Calculated properties

r2SCAN+rVV10 predicts that a rearranged form of bare monoclinic ZrO2(001), after replacing 8.4 O per nm² by S (1.07 nm² slab cell) (remark: a rebuilt layer, which a real surface needn't reach) has a vacuum level shift relative to the unmodified surface, referenced to the electrostatic potential deep in the slab of 0.96 eV.
rev-vdW-DF2//r2SCAN+rVV10 gives H-saturated diamond(100)-(2×1) (one H per dimer atom) bearing 2.0 adsorbed HCl per nm² (1.01 nm² slab cell) (remark: a rebuilt layer, which a real surface needn't reach; r2SCAN+rVV10 missed its lab check on level shifts) a vacuum level shift relative to the unmodified surface, referenced to the electrostatic potential deep in the slab of 0.67 eV.
rev-vdW-DF2//r2SCAN+rVV10 gives rutile GeO2 with 0.9 substitutions per nm² (2 Br for one O) on its originally clean (110) facet (1.07 nm² slab cell) (remark: sensitive to the slab's thickness) a vacuum level shift relative to the unmodified surface, referenced to the electrostatic potential deep in the slab of -0.11 eV.
HSE06//r2SCAN+rVV10 gives initially pristine α-Al2O3(0001) after substitution of 2 Br for each of 5.1 O atoms per nm² (1.37 nm² slab cell) (remark: a rebuilt layer, which a real surface needn't reach) a vacuum level shift relative to the unmodified surface, referenced to the electrostatic potential deep in the slab of 3.84 eV.
HSE06//r2SCAN+rVV10 predicts that AlN(10-10), with one NH2 on each top Al and one H on each top N, after replacing 6.5 NH2 per nm² by Br (0.93 nm² cell) has a vacuum level shift relative to the unmodified surface, referenced to the electrostatic potential deep in the slab of 2.36 eV.
RPBE//r2SCAN+rVV10 gives GaN(10-10) + 8.1 F/nm² (adsorbed on the bare surface) (0.99 nm² slab cell) (remark: a rebuilt layer, which a real surface needn't reach) a vacuum level shift relative to the unmodified surface, referenced to the electrostatic potential deep in the slab of 1.74 eV.
r2SCAN+rVV10 predicts that mixed H/Br-terminated Ge(110), made from the one-H-per-top-Ge-atom surface by replacing 4.4 H per nm² with Br (1.36 nm² slab cell) (remark: this method missed its lab check on level shifts) has a vacuum level shift relative to the unmodified surface, referenced to the electrostatic potential deep in the slab of 1.04 eV.
RPBE//r2SCAN+rVV10 gives 4H-SiC(11-20) with 0.9 HBr nm⁻² adsorbed on the initially clean surface (1.07 nm² slab cell) (remark: r2SCAN+rVV10 missed its lab check on level shifts) a vacuum level shift relative to the unmodified surface, referenced to the electrostatic potential deep in the slab of 0.10 eV.